Calculations on the reaction Si-N + HBr → Si-Br + H-N of one molecule with one Si-N bond in hydrogenated silicon-rich silicon nitride (SRN, a-SiN:H, H atomic fraction 13%) represented by Si52N56H16 (at one 1.73 Å bond picked as typical, with the attacked Si bonded to 1 H and 3 N, and the leaving N to 1 H and 2 Si at angles of 107° and 149° to the bond) with PBE0-D3(BJ) on r²SCAN+rVV10 geometries (remark: the glass is a bond-switching model) yield a calculated zone-centre energy gap of the cell prior to the molecule's arrival of 3.99 eV.
With HISS, we obtain for near-interfacial oxygen vacancy in the SiO2/Si(001) system (d = 3.1 Å from interface 2 into a-SiO2, local coordination 2 × Si) (remark: one site in one model; one charge is only metastable; its rebonding leaves an atom further out short of a bond; the defect moves or rebonds away from this site; not converged with the cell's size; the same calculation in HSE06 missed its lab check) an ε(+2/0) − E_VBM, Si of -0.71 eV.
Calculations on an In atom (bonded to 6 O; 3.05 Å from the defect) at an O vacancy holding one H (charge -1; as H on metal; the missing O was bonded to 3 In and 1 Ga; nearest metals Ga at 1.6 Å, In at 1.8 Å, In at 2.3 Å, In at 2.7 Å and In at 3.4 Å) in a-In–Ga–Zn–O with cation ratio In:Ga:Zn = 3:1:1 with LAK on r²SCAN geometries (remark: such values missed their lab check, which had only other elements; a learned potential made the glass; metals trap two of the electrons, and in HSE06 such forms are almost never as stable as charge +1) yield a QCC C_Q for In-115 of -344 MHz.
With r²SCAN molecular dynamics, we obtain for one impact of a neutral 25 eV Cl atom on bare TiN(100) (incident along the normal, aimed at a point 0.1 Å from the highest Ti atom, on a line that passes 0.10 Å from Ti 0.2 Å below the top and 0.10 Å from N 2.2 Å below the top, slab at 0 K) (remark: one trajectory, not a mean) a max. Cl depth relative to the highest host atom (positive below, negative above) of -1.13 angstrom, a shortest distance reached between the projectile and any nitrogen atom of 2.41 angstrom, a shortest distance reached between the projectile and any titanium atom of 1.40 angstrom, a highest single-atom titanium recoil energy in the target of 17.34 eV and a highest single-atom nitrogen recoil energy in the target of 4.08 eV.
With ωB97M-V/SMD//B3LYP-D4, we obtain for the aqueous oxidation of the Si-Si bond of Si(OH)3-SiH2CH3 (a cluster model of carbon-doped silicon) by peracetic acid (3 further explicit waters, etchant at 1 mol/L, multistep oxidation) (remark: this method missed its lab check) a product complex (PC) electronic energy relative to infinitely separated reactants of -622.2 kJ/mol.
Calculations on an O atom (bonded to 2 In and 1 Ga; 2.89 Å from the defect) at interstitial H (charge +1; as a hydroxyl; nearest metals Ga at 2.4 Å, In at 2.6 Å, In at 2.7 Å, In at 2.9 Å and In at 3.1 Å) in non-crystalline In-Ga oxide of metal composition In:Ga = 3:1 with LAK on r²SCAN geometries (remark: such values missed their lab check; a learned potential made the glass) yield a NQCC C_Q for ¹⁷O of 5.83 MHz.
Calculations on a substitutional Co impurity at the La site in hexagonal La2O3 (P-3m1) (charge 0, spin 2, about Cs symmetry, nucleus: O with 1 Co at 1.95 Å and 3 La at 2.35 to 2.36 Å, 1.95 Å from the atom with the most spin) with DD-PBE0 on HSE06 geometries yield a ¹⁷O isotropic hyperfine coupling constant of -13.5 MHz, a ¹⁷O anisotropic HFCC A_aniso (A∥ = A_iso + 2A_aniso) of -5.01 MHz, a ¹⁷O CQ of -3.24 MHz and a net spin within the atom's Voronoi cell of 0.168 electrons.
Calculations on Ir(acac)(CO)2 + HBr → IrBr(CO)2 + Hacac (gas phase) (Hacac: acetylacetone (enol), acac: acetylacetonate) with ωB97M-V//ωB97X-D3(BJ) (remark: this method missed its lab check on transition metals' reaction enthalpies) yield a ΔHr(T = 298 K) of 72.7 kJ/mol, a molar Gibbs energy change on reaction at 100 °C and a pressure of 1 bar of 50.9 kJ/mol, a molar Gibbs energy change on reaction at 200 °C and a pressure of 1 bar of 45.0 kJ/mol, a molar Gibbs energy change on reaction at 300 °C and a pressure of 1 bar of 39.3 kJ/mol and a molar Gibbs energy change on reaction at 400 °C and a pressure of 1 bar of 33.7 kJ/mol.
Calculations on CH3CCH adsorbed on the Al/Ru-terminated RuAl(110) surface with RPBE//rev-vdW-DF2 (remark: the same calculation in rev-vdW-DF2 missed its lab check) yield an adsorption energy E_ads (negative = bound) of -2.11 eV and a ΔEf [CH4(g)/H2(g) reference] of 2.86 eV.
Calculations on As on Ga's site at the Ga core of the Lomer edge dislocation in AsGa (F-43m) (Burgers vector 1/2⟨110⟩, line along ⟨110⟩, glide plane (001), core structure: 5/7 ring, one defect per 16.0 Å of line) with r2SCAN (remark: this method missed its lab check in Si; the crystal between the cell's cores is strongly sheared) yield a binding energy to the dislocation in charge state 0 (positive = attractive) of 1.43 eV.
Calculations on the reaction CH3CH2OH* → CH2CH2OH* + H* on Ru(0001) precovered with 5.9 CH3 per nm² (1.02 nm² cell) with rev-vdW-DF2 yield a C-H separation at the saddle point for the dissociating bond of 1.50 angstrom, a TS imaginary mode frequency with a frozen slab (absolute value) of 927 cm⁻¹, a Q_ads^TS (Bader, net) of -0.16 e and a ZPE(TS) − ZPE(reactant state) of -0.14 eV.
With PBEsol + harmonic transition-state theory on rescaled r²SCAN geometries and vibrations, we obtain for S(i) diffusion in NTa (P-6m2) (ground state S_N with the N atom pushed out, slow axis [001]) (remark: not checked against measurements; the small cell strains the interstitial, raising its energy; the small cell strains the saddle, raising its energy; a lower path may have been missed; most of the impurity would be trapped at vacancies, so a measured diffusivity would be lower) a log₁₀ D (D in m²/s) at 100 °C of -89.1, a log₁₀ D (D in m²/s) at 400 °C of -52.5, a log₁₀ D (D in m²/s) at 800 °C of -35.5, an apparent activation energy of the diffusion coefficient at 400 °C of 6.07 eV and a log10 of the diffusion pre-exponential factor D0 (m²/s) at 400 °C of -7.0.
With HSE06, we obtain for Ir on Sn's site in rutile SnO2 (P42/mnm) (charge +1, spin 1, about D2h symmetry, nucleus: Sn with 6 O at 2.06 to 2.12 Å, 3.73 Å from the atom with the most spin, mean of 4 alike) a net spin within the atom's Voronoi cell of -0.001 electrons, a net s-electron spin within the atom's projector augmented-wave sphere of -0.001 electrons and a p-orbital spin population in the atom's PAW sphere of -0.001 electrons.
With rev-vdW-DF2, we obtain for atomic H adsorbed on Ni-terminated δ-Ni2Si(100) (axes b < a < c) precovered with 8.6 SiCl per nm² (supercell area of 1.05 nm²) (remark: an adsorbed state may be short-lived; the layer has a lower arrangement that the search missed) a shortest H-Ni distance (adsorbate H, surface Ni) of 1.57 angstrom and a shortest H-Si distance (adsorbate H, surface Si) of 1.77 angstrom.
Calculations on an N atom (bonded to 3 Ga at 1.94 to 1.95 Å and 1 Ge at 2.02 Å; bonded to the added Ge; 1.6 Å into the GaN from the interface at the Ga face (0001) of GaN) at a Ga dangling bond (backed by three N) with Ge in place of the Ga (charge 0; 0.6 Å into the GaN from the interface at the Ga face (0001) of GaN) in a stack of (0001) GaN capped with Al2SiO5 with HSE06 ΔSCF (remark: atoms' shifts narrowly missed their lab check; one small model of the interface) yield a N 1s BE shift (reference: mean line position inside defect-free GaN) of -0.10 eV.
With ωB97M-V/SMD//B3LYP-D4, we obtain for the aqueous cleavage of the W-O bond of WO2(OH)-OWO2OH (a cluster model of WO3) by water (4 further explicit waters, in pure water, hydrolysis) (remark: this method missed its lab check; the metal has fewer neighbors than in many solids, so may react far more easily than its film; the metal may hold too few waters; ωB97M-V's barriers on metals are below measured ones; forms with a further bridge, which can be much lower, were left out) a ΔE‡_elec(gas) contribution to ΔG‡ (25 °C) of 19.1 kJ/mol, a solvation part of ΔG_act (continuum model, T = 25 °C) of 31.5 kJ/mol, a ZPE contribution to ΔG‡ at 25 °C of -6.7 kJ/mol, a thermal enthalpy correction to ΔG‡ (excluding ZPE) at 25 °C of -0.3 kJ/mol and a −TΔS contribution to ΔG‡ at 25 °C of -0.7 kJ/mol.
With ωB97M-V//r²SCAN+rVV10, we obtain for SiH2Cl2 on unpassivated Ge(111) (2×2) with adatoms and rest atoms (adsorbed as the whole molecule, 0.60 per square nanometre) (remark: the same calculation in r2SCAN+rVV10 missed its lab check; at best metastable, as a reacted form is lower in r2SCAN+rVV10) an adsorption energy (negative if bound) of -0.51 eV.
Calculations on the reaction Rh(hfac)(CO)2* → Rh(hfac)(CO)* + CO* on Rh(111) precovered with 10.2 Si per nm² (1.57 nm² cell, hfac: hexafluoroacetylacetonate) with rev-vdW-DF2 (remark: this method missed its lab check on clean surfaces' barriers; the surface itself rearranges; the barrier may be too high, as the path starts above the reactants' lowest state) yield an activation barrier relative to the adsorbed reactant of 1.19 eV.
Calculations on crystalline InGaZnO4 (R3m) at a substitutional Sb doping level of 3.1×10²¹/cm³ (Zn-site fraction 25%) (Ga/Zn layered crystal (distinct Ga and Zn layers), neutral dopant superlattice, pristine r2SCAN lattice constants, dopant site symmetry 1, without spin-orbit coupling) with r2SCAN (remark: not checked against measurements; the host is distorted throughout the cell; another form is close in energy, and other methods may prefer it; the Fermi level is uncertain) yield an EF relative to the CB edge of 1.236 eV.
Calculations on the reaction MoH2Cp2* → MoH2(Cp)* + (Cp)* on Mo(110) precovered with 11.4 NH per nm² (supercell area of 1.75 nm²) with optB88-vdW//rev-vdW-DF2 (remark: the same calculation in rev-vdW-DF2 missed its lab check on clean surfaces' barriers; it may split as it lands) yield an activation barrier relative to the adsorbed reactant of 1.92 eV.
With HSE06 ΔSCF, we obtain for an O atom (bonded to 2 Al at 1.77 to 1.79 Å and 1 In at 2.09 Å; bonded to the added In; 0.1 Å into the amorphous Al2O3 from the interface) at In on Al's site (charge 0; 0.9 Å into the amorphous Al2O3 from the interface) in a stack of a-Al2O3 on a-InGaZn4O7 (remark: atoms' shifts narrowly missed their lab check; one small model of the interface) an oxygen 1s binding energy minus its average over the interior of the amorphous Al2O3 lacking the defect of 0.66 eV.
Calculations on the O self-interstitial complexed with a substitutional Si impurity at the Hf site in HfO4Zr (Pc) (polar orthorhombic phase, Hf and Zr in alternate (001) planes, charge -1, spin 1/2, about C1 symmetry, nucleus: Zr with 8 O at 2.13 to 2.45 Å, 2.29 Å from the atom with the most spin) with DD-PBE0 on HSE06 geometries (remark: this charge is never the stable one) yield a ⁹¹Zr nuclear quadrupole coupling constant (NQCC) of -34.3 MHz and a net spin within the atom's Voronoi cell of -0.011 electrons.
Calculations on the reaction cyclo[CH(SiI3)CHCHCHCH]* → cyclo[CH(SiI2)CHCHCHCH]* + I* on Si-terminated ZrSi2(021) (axes c < a < b) with optB88-vdW//rev-vdW-DF2 (remark: the same calculation in rev-vdW-DF2 missed its lab check) yield an activation barrier relative to the adsorbed reactant of 0.58 eV and an ETS relative to the gas-phase reactant of -1.17 eV.
Calculations on an O atom (bonded to 2 H, and to Hf of the surface; donating an H bond to O) of intact adsorbed H2O on aminated monoclinic HfO2(001), with 3.8 bridging NH2 and 3.8 bridging OH per nm² (coverage 0.95 per nm²) with r²SCAN+rVV10 (remark: the surface is metastable, as it has a lower form; at best metastable, as a reacted form is lower) yield a smallest bond length d(O–H) of 0.96 angstrom, a length of the longest oxygen–hydrogen bond of 0.99 angstrom, an O–Hf(surf) bond length of 2.41 angstrom, a H···O distance as donor D in D–H···O of 1.83 angstrom and a height above the topmost non-hydrogen atom of the adsorbate-free surface of 0.8 angstrom.
With binary-encounter-Bethe (BEB) theory on Hartree-Fock orbitals with an ωB97M-V threshold, we obtain for gaseous GaH2(NEt2) (name: (diethylamido)dihydridogallium) (remark: this method missed its lab check) a maximum total electron ionization cross section σ_max of 16.6 Å².
With r²SCAN+rVV10, we obtain for the band of the antisymmetric C-H stretch of CH3 bonded to N (the lower in wavenumber of 2 such; 4 modes per cell) at the reacting site after the step O-SiMe3* + SiH(NMe2)3 → O-SiH(NMe2)2* + SiMe3(NMe2) (earlier: SiMe3(NMe2) binds at O-H and loses NMe2 as HNMe2) on α-cristobalite SiO2(101) with 4.9 single silanols per nm² (1.6 nm² cell) (remark: the product may have lower forms) a mean bond distance of the stretching bonds of 1.097 angstrom and a Cartesian interatomic force constant along the bond of 28.5 eV/Å².
Calculations on an In atom (with a share of the trapped electrons; neighbours O at 2.21, 2.26 and 2.31 Å; nearest metal Zn at 2.75 Å; 1.64 Å from the defect) at an O vacancy holding one H (charge -1; as H on metal; the missing O was bonded to 1 In, 1 Ga and 1 Zn; nearest metals In at 1.6 Å, Zn at 1.9 Å, Ga at 2.1 Å, Ga at 3.1 Å and Ga at 3.3 Å) in a-In–Ga–Zn–O with cation ratio In:Ga:Zn = 1:2:1 with LAK ΔSCF on r²SCAN geometries (remark: not checked against measurements; a learned potential made the glass; it may ionize in a larger cell; metals trap two of the electrons, and in HSE06 such forms are almost never as stable as charge +1; includes a lasting rearrangement of the glass; without the cell's charged background, about 0.2 eV higher per unit of positive charge) yield an In 3d core-level shift (CLS) from the mean In binding energy in the pristine film of -0.58 eV.
Calculations on SiF3 adsorbed on Si-terminated Mo3Si(110) precovered with 14.8 Si per nm² (1.35 nm² cell) with RPBE//rev-vdW-DF2 (remark: the same calculation in rev-vdW-DF2 missed its lab check on clean surfaces; the surface itself rearranges; the layer has a lower arrangement that the search missed) yield a formation energy taking HF(g), SiH4(g) and H2(g) as reference states of -3.79 eV and a change in adsorption energy relative to the clean surface (positive = weaker binding) of -0.02 eV.
Calculations on a substitutional N impurity at the O site in anatase O2Ti (spin magnetic moments of 0 and 1 μB in charge states +7 and +6, respectively) with HISS (remark: it has rearranged away from the named sites; the same atoms are lower as another defect; one charge is never the lowest (negative U); an unsure charge correction; this method missed its lab check) yield a (7+/6+) defect level above the top of the valence band of 2.33 eV and a (7+/6+) defect level below the bottom of the conduction band of 2.14 eV.
Calculations on Cr at an interstitial site complexed with substitutional Au in Si (charge +1, spin 1, about C3v symmetry, nucleus: Si with 4 Si at 2.34 to 2.41 Å and 1 Cr at 2.50 Å, 2.5 Å from the atom with the most spin, mean of 3 alike) with HSE06 (remark: may be spin-contaminated) yield a net spin within the atom's Voronoi cell of 0.030 electrons, a net s-electron spin within the atom's projector augmented-wave sphere of -0.005 electrons, a p-orbital spin population in the atom's PAW sphere of -0.005 electrons and an integrated d spin density inside the atomic PAW sphere of 0.005 electrons.
Calculations on the recoil ejection of MoF from the surface of MoS2 monolayer with S partially exchanged for F (8.6 × 10¹⁴ cm⁻²) (Mo at z_top − 1.90 Å (z_top = highest atom), MoF kicked as one unit along the outward normal with its shared ligands, bonded to the surface via 3 Mo-S, 2 Mo-F and 2 F-Mo, A = 1.40 nm², T = 0 K) with PBEsol on r²SCAN geometries (remark: not checked against measurements) yield a single-point removal energy of neutral MoF with no geometry optimization of 10.86 eV.
With DLPNO-CCSD(T)/CBS//B3LYP-D4 plus ωB97M-V/SMD solvation, we obtain for Si–Si bond rupture on H₂O attack in aqueous medium (silicon represented by the cluster Si(OH)3–SiH2SiH3) (3 additional explicit water molecules, pure water, associative mechanism) (remark: this method missed its lab check; the change with temperature is unreliable) a per-bond log10 TST rate (rate in s⁻¹) in water alone at T = 80 °C of -3.8 and a per-bond log10 TST rate (rate in s⁻¹) in water alone at T = 160 °C of -2.4.